First-principles data

Q: What does r2SCAN+U give for Ni2InGaO5 in P21/m?
A: The volumetric mass density is 6.42 g/cm^3 and the energy relative to competing phases is 39 meV/atom.

Q: What does r2SCAN+rVV10 give for MgSn3Te4 in Pm-3m?
A: The volumetric mass density is 6.09 g/cm^3, the energy relative to competing phases is 35 meV/atom, the cohesion energy is 3.21 eV per atom and the density of states at the Fermi level is 0.01 per eV per atom.

Q: What does DFT-HSE06 give for Cs3Mn3InAsF9 in C222?
A: The volumetric mass density is 5.04 g/cm^3 and the energy relative to competing phases is 92 meV/atom.

Q: What does DFT-r2SCAN give for PdSi3 in Cmcm?
A: The volumetric mass density is 4.33 g/cm^3, the energy relative to competing phases is 56 meV/atom, the cohesion energy is 4.73 eV per atom and the density of states at the Fermi level is 0.11 per eV per atom.

Q: What does DFT-r2SCAN give for NaFePd6 in Fm-3m?
A: The volumetric mass density is 10.01 g/cm^3, the energy relative to competing phases is 77 meV/atom, the cohesion energy is 3.87 eV per atom and the density of states at the Fermi level is 0.72 per eV per atom.

Task: estimate the DFT-r2SCAN result for Cr2ZnGe in Fm-3m.
Answer: volumetric mass density 6.88 g/cm^3, energy relative to competing phases 30 meV/atom, cohesion energy 3.10 eV per atom and density of states at the Fermi level 0.36 per eV per atom

Task: estimate the DFT-r2SCAN result for MoSi in Pm-3m.
Answer: volumetric mass density 7.41 g/cm^3, energy relative to competing phases 392 meV/atom, cohesion energy 5.19 eV per atom and density of states at the Fermi level 1.15 per eV per atom

Task: estimate the DFT-r2SCAN result for Ba4ZrIr2O12 in R-3m.
Answer: volumetric mass density 7.50 g/cm^3, energy relative to competing phases -18 meV/atom and cohesion energy 5.65 eV per atom